DFT results

| crystal | case | functional | remark | result |
|---|---|---|---|---|
| amorphous SiO$_2$ film surface with an areal OH density of 4.1/nm² | reaction Mo(MeCp)(CO)2(NO) → Mo(MeCp)(CO)(NO)* + CO (Mo(MeCp)(CO)2(NO) = dicarbonyl(methylcyclopentadienyl)(nitrosyl)molybdenum) at a full inhibitor layer of acetic acid (bound by AcOH + OH* → C2H3O2* + H2O; 3.4 per nm²), less one molecule per cell,, 1.45 nm² surface unit cell | optB88-vdW//r2SCAN+rVV10 | not checked against measurements; one patch of a glass that a learned potential made; the slab has a lower form | reaction energy (from the separated reactants to the adsorbed products) 0.73 eV; reaction energy (from the separated reactants to the separated products) 0.89 eV |
| pristine W(110) | reaction [C6H5O3P]H* + Hf(NMe2)4 → [C6H5O3P]Hf(NMe2)3* + HNMe2 (Hf(NMe2)4 = tetrakis(dimethylamido)hafnium) at a full inhibitor layer of phenylphosphonic acid (bound by PhPO3H2 → PC6H6O3* + ½ H2; 2.0 per nm²), 1.48 nm² surface unit cell | optB88-vdW//r2SCAN+rVV10 | not checked against measurements; other bonds change too | reaction energy (from the separated reactants to the adsorbed products) -3.41 eV; reaction energy (from the separated reactants to the separated products) -3.13 eV |
| Si0.5Ge0.5(100)-(2×1), with one H on each dimer atom | reaction Ge-H* + Si3H8 → Ge-SiH(SiH3)2* + H2, 1.22 nm² cell | rev-vdW-DF2//r2SCAN+rVV10 | not checked against measurements; one random arrangement of the alloy | reaction energy (from the separated reactants to the adsorbed products) -0.72 eV; reaction energy (from the separated reactants to the separated products) -0.66 eV; desorption energy of the gaseous product 0.06 eV |
| molybdenum (110) surface with an ordered (2×1) oxygen adlayer in three-fold hollows at half-monolayer coverage | reaction HfCl4 → HfCl3* + Cl* at a full inhibitor layer of butanethiol (bound by BuSH → C4H9S* + ½ H2; 5.0 per nm²), less one molecule per cell,, 1.82 nm² surface unit cell | optB88-vdW//r2SCAN+rVV10 | not checked against measurements; the inhibitors move aside, over an unknown barrier; the reference layer relaxed to a lower form | reaction energy (from the separated reactants to the adsorbed products) -0.84 eV |
| amorphous HfO2 with 6.7 OH per nm² | reaction [C3H4F3S]* + Hf(NMe2)4 → NMe2* + [C3H4F3S]Hf(NMe2)3 (Hf(NMe2)4 = tetrakis(dimethylamido)hafnium) at a full inhibitor layer of CF3C2H4SH (bound by CF3C2H4SH + OH* → C3H4SF3* + H2O; 3.3 per nm²), 1.19 nm² cell | optB88-vdW//r2SCAN+rVV10 | not checked against measurements; one patch of a glass that a learned potential made | reaction energy (from the separated reactants to the adsorbed products) -0.97 eV; reaction energy (from the separated reactants to the separated products) 0.09 eV |
| pristine Ru(0001) | reaction SiC2H5Cl2* → SiCH3Cl* + CH2* + Cl* at a full inhibitor layer of dichlorodimethylsilane (bound by SiMe2Cl2 → SiC2H5Cl2* + ½ H2; 2.5 per nm²), 1.57 nm² surface unit cell | optB88-vdW//r2SCAN+rVV10 | r2SCAN+rVV10 missed its lab check on layers' densities and losses; other bonds change too; some of the layer's molecules broke further as it was packed; the products may lie far above their lowest places | reaction energy (to the adsorbed products) -1.09 eV |
| wurtzite-type CoO(0001) surface with a bridging OH coverage of 5.7 nm⁻² (model of the native oxide of Co) | reaction MoCl5 → MoCl4* + Cl* at a full inhibitor layer of 3-hexyne (bound by hexyne + H* → C6H11*; 2.8 per nm²), 1.40 nm² surface unit cell | optB88-vdW//r2SCAN+rVV10 | not checked against measurements; its electronic state is in doubt; this method nearly closes the oxide's gap | reaction energy (from the separated reactants to the adsorbed products) -0.77 eV |
| product state of O-H* + CoCp2 → O-Co(C$_5$H$_5$)* + CpH on a-Al$_2$O$_3$ at 7.2 OH nm⁻² | reaction Co(C5H5)* + H2 → CoH(C5H5)* + H* (with that H on an atom that held the fragment), 1.11 nm² surface unit cell | optB88-vdW//r2SCAN+rVV10 | not checked against measurements; its electronic state is in doubt; one patch of a glass that a learned potential made; the precursor's own reaction is doubtful; the product is barely a minimum; the reference surface isn't in its lowest form; the slab has a lower form | reaction energy (from the separated reactants to the adsorbed products) 0.29 eV |
| bare TiN(100) | reaction Ru(tmm)(CO)3 → Ru(tmm)(CO)2* + CO* (Ru(tmm)(CO)3 = tricarbonyl(trimethylenemethane)ruthenium) at a full inhibitor layer of isopropanol (bound by iPrOH → C3H7O* + ½ H2; 5.0 per nm²), less one molecule per cell,, 1.78 nm² cell | r2SCAN+rVV10 | not checked against measurements | reaction energy (from the separated reactants to the adsorbed products) 0.34 eV |
| 2×1 reconstruction of Si(100) with one NH$_2$ and one H coadsorbed on each dimer and NH$_2$ at the same end of every dimer in a row | reaction Si-H* + MoO2Cl2 → Si-(MoO2Cl2·H)*, 1.18 nm² surface unit cell | optB88-vdW//r2SCAN+rVV10 | not checked against measurements | reaction energy (from the separated reactants to the adsorbed products) -1.34 eV |
| amorphous MoO$_3$ surface bearing 4.1 OH groups per square nanometer, a model of the native oxide on Mo metal | reaction C5H5N* + H2O → C5H5NO + 2 H* at a full inhibitor layer of pyridine (bound by pyridine → C5H4N* + H*; 2.0 per nm²), 1.46 nm² surface unit cell | rev-vdW-DF2//r2SCAN+rVV10 | r2SCAN+rVV10 missed its lab check on layers' densities and losses; one patch of a glass that a learned potential made | reaction energy (from the separated reactants to the separated products, with the surface annealed) 0.66 eV |
| bare Cu(111) | reaction Rh(acac)3 → Rh(acac)2* + acac* (Rh(acac)3 = tris(acetylacetonato)rhodium), 1.48 nm² cell | RPBE//r2SCAN+rVV10 | not checked against measurements | reaction energy (from the separated reactants to the adsorbed products, with the surface annealed) 2.24 eV |